| compound | space group | case | method | remark | ⟨vF⟩ [10⁵ m/s] |
|---|---|---|---|---|---|
| CV2 | P-3m1, trigonal | uniaxial strain ε = +3% along [0001] | HSE12 | doubtful | 2.754 |
| beta-ZrSi | - | - | HSE06 hybrid DFT | doubtful | 5.727 |
| AgGe | Cmcm, orthorhombic | - | r2SCAN+D3(BJ)-ATM | doubtful | 9.562 |
| CdNbNi2 | P4/mmm | on the lattice of CdNbPt2 | WC | doubtful | 3.576 |
| CuSn2Sb | R3m | - | DFT (PBEsol) | doubtful | 8.636 |
| MoNi | Pmma | - | optB88-vdW | doubtful | 3.175 |
| Cd2PtAg | P4/mmm | - | HSE06 hybrid DFT | doubtful | 11.27 |
| alpha-NiS | - | - | r2SCAN meta-GGA | doubtful | 3.384 |
| HfSi | Cmcm | - | MS-B86bl | doubtful | 5.425 |
| CaZnSi2 | R-3m | - | AM05 | - | 7.194 |
| ZrS | P4/nmm, tetragonal | - | rSCAN | doubtful | 4.837 |
| SnInPd2 | P4/mmm, tetragonal | lattice parameters set to Pd2InAl values | vdW-DF-cx | doubtful | 8.280 |
| Re3Ga | Fm-3m | - | r2SCAN meta-GGA | doubtful | 3.592 |
| Rh2MoW | Pmmm, orthorhombic | - | LAK | doubtful | 6.067 |
| AgPdY2 | P4/mmm, tetragonal | - | HSE06 hybrid DFT | doubtful | 6.716 |
| Ca2AgIn | P4/mmm | - | HSEsol | doubtful | 6.408 |